Calculated properties

According to r²SCAN+U+rVV10, WCl4 (P-1, No. 2) has a minimum W–Cl interatomic distance of 2.31 Å.
At the r²SCAN+rVV10 level, rhombohedral acetamide (C2H5NO) shows a minimum H–N interatomic distance of 1.02 Å, a minimum C–H interatomic distance of 1.09 Å and a minimum C–O interatomic distance of 1.25 Å.
According to r2SCAN, PrNdCu2O2S2 (P4mm, No. 99) has a minimum Nd–O interatomic distance of 2.32 Å, a minimum Pr–O interatomic distance of 2.34 Å and a minimum Cu–S interatomic distance of 2.40 Å.
At the r2SCAN level, Ca2Pd4BiSb3 (P-4m2) shows a minimum Pd–Sb interatomic distance of 2.57 Å, a minimum Pd–Bi interatomic distance of 2.76 Å and a minimum Ca–Pd interatomic distance of 3.40 Å.
At the r²SCAN+rVV10 level, Ba6RhP2Br3 (C2/m) shows a minimum Ba–Rh interatomic distance of 3.07 Å, a minimum Ba–P interatomic distance of 3.16 Å and a minimum Ba–Br interatomic distance of 3.46 Å.
According to r2SCAN, Y3Cu4Ge2Si2 (Immm, No. 71) has a minimum Cu–Si interatomic distance of 2.39 Å, a minimum Cu–Ge interatomic distance of 2.54 Å, a minimum Y–Si interatomic distance of 2.95 Å and a minimum Y–Cu interatomic distance of 2.96 Å.
According to r2SCAN, Na2TaNbN4 (P2/m, No. 10) has a minimum Ta–N interatomic distance of 2.10 Å, a minimum Nb–N interatomic distance of 2.11 Å and a minimum Na–N interatomic distance of 2.49 Å.
According to r²SCAN+rVV10, Ag5MnTe6 (C2/m, No. 12) has a minimum Mn–Te interatomic distance of 2.76 Å and a minimum Ag–Te interatomic distance of 2.84 Å.
At the r²SCAN+U level, Cs4CaNp3O12 (Im-3m) shows a minimum Np–O interatomic distance of 1.93 Å, a minimum Ca–O interatomic distance of 2.46 Å and a minimum Cs–O interatomic distance of 3.10 Å.
According to r2SCAN, Mg2Ga3CrS8 (R-3m, No. 166) has a minimum Mg–S interatomic distance of 2.42 Å, a minimum Cr–S interatomic distance of 2.43 Å and a minimum Ga–S interatomic distance of 2.46 Å.
At the r2SCAN level, MgAg4 (C2/m) shows a shortest Ag–Ag distance of 2.88 Å and a minimum Mg–Ag interatomic distance of 2.89 Å.
According to r²SCAN+rVV10, C8H11N3O6S (P-1, No. 2) has a minimum H–O interatomic distance of 1.00 Å, a minimum H–N interatomic distance of 1.01 Å, a minimum C–H interatomic distance of 1.08 Å, a minimum C–O interatomic distance of 1.23 Å, a minimum C–N interatomic distance of 1.33 Å and a shortest C–C distance of 1.38 Å.
At the r2SCAN level, TiCrNi14 (P4/mmm, No. 123) shows a shortest Ni–Ni distance of 2.46 Å, a minimum Cr–Ni interatomic distance of 2.49 Å and a minimum Ti–Ni interatomic distance of 2.49 Å.
According to r2SCAN, BaLaF5 (P4/mmm, No. 123) has a minimum La–F interatomic distance of 2.42 Å, a minimum Ba–F interatomic distance of 2.83 Å and a shortest F–F distance of 2.83 Å.
At the r2SCAN level, Ta3Ru5B2 (P4/mbm) shows a minimum Ru–B interatomic distance of 2.18 Å, a minimum Ta–Ru interatomic distance of 2.62 Å and a minimum Ta–B interatomic distance of 2.69 Å.
At the r²SCAN+U level, LaMnFeO5 (Pbam) shows a minimum Mn–O interatomic distance of 1.91 Å, a minimum Fe–O interatomic distance of 1.93 Å and a minimum La–O interatomic distance of 2.43 Å.
At the r²SCAN+rVV10 level, C9H8CuN4O3 (P-1, No. 2) shows a minimum Cu–O interatomic distance of 1.95 Å.
According to r²SCAN+rVV10, KRe4O8F13 (C2, No. 5) has a minimum Re–O interatomic distance of 1.67 Å, a minimum Re–F interatomic distance of 1.83 Å and a minimum K–F interatomic distance of 2.70 Å.
At the r2SCAN level, Na2GaBS4 (I-4, No. 82) shows a minimum B–S interatomic distance of 1.94 Å, a minimum Ga–S interatomic distance of 2.28 Å and a minimum Na–S interatomic distance of 2.69 Å.
According to r²SCAN+rVV10, C14H24Cl2N4O10 (P-1, No. 2) has a minimum H–O interatomic distance of 0.97 Å, a minimum H–N interatomic distance of 1.04 Å, a minimum C–H interatomic distance of 1.08 Å, a minimum C–N interatomic distance of 1.34 Å, a shortest C–C distance of 1.39 Å and a minimum O–Cl interatomic distance of 1.44 Å.
According to r2SCAN, LaY4 (R-3m, No. 166) has a shortest Y–Y distance of 3.61 Å and a shortest La–La distance of 3.65 Å.
At the r²SCAN+rVV10 level, Ba4PdTeI2 (P2/m) shows a minimum Ba–Pd interatomic distance of 3.19 Å, a minimum Ba–Te interatomic distance of 3.41 Å and a minimum Ba–I interatomic distance of 3.55 Å.
At the r2SCAN level, Rb3TlPu2O9 (P-3m1, No. 164) shows a minimum Pu–O interatomic distance of 1.92 Å, a minimum Tl–O interatomic distance of 2.58 Å and a minimum Rb–O interatomic distance of 3.04 Å.
At the r²SCAN+U level, Tl2CdFeF6 (Immm, No. 71) shows a minimum Fe–F interatomic distance of 2.05 Å, a minimum Cd–F interatomic distance of 2.21 Å and a minimum Tl–F interatomic distance of 3.00 Å.
According to r2SCAN, Bi3CmRu4O14 (R-3m, No. 166) has a minimum Ru–O interatomic distance of 1.99 Å, a closest curium–oxygen separation of 2.23 Å and a minimum Bi–O interatomic distance of 2.24 Å.
At the r²SCAN+rVV10 level, Cs2BiBr5 (Pnma, No. 62) shows a minimum Bi–Br interatomic distance of 2.84 Å and a minimum Cs–Br interatomic distance of 3.53 Å.
At the r²SCAN+U level, FrBa2Cr2F11 (I4/mmm, No. 139) shows a minimum Cr–F interatomic distance of 1.90 Å, a minimum Ba–F interatomic distance of 2.77 Å and a minimum Fr–F interatomic distance of 3.15 Å.
According to r2SCAN, Pd9SnSb2 (P4/mmm) has a shortest Pd–Pd distance of 2.83 Å, a minimum Pd–Sb interatomic distance of 2.83 Å and a minimum Pd–Sn interatomic distance of 2.83 Å.
At the r2SCAN level, Mg4Rh5Ga (P4/mmm, No. 123) shows a minimum Rh–Ga interatomic distance of 2.59 Å and a minimum Mg–Rh interatomic distance of 2.66 Å.
According to r2SCAN, Na3Np3PuS8 (R-3m) has a minimum Pu–S interatomic distance of 2.75 Å, a minimum Np–S interatomic distance of 2.79 Å and a minimum Na–S interatomic distance of 2.94 Å.
At the r2SCAN level, NbNiIr (P63/mmc) shows a minimum Nb–Ni interatomic distance of 2.45 Å and a shortest Ir–Ir distance of 2.69 Å.
According to r2SCAN, Li4TbY3S8 (R-3m, No. 166) has a minimum Li–S interatomic distance of 2.73 Å, a minimum Y–S interatomic distance of 2.73 Å and a minimum Tb–S interatomic distance of 2.74 Å.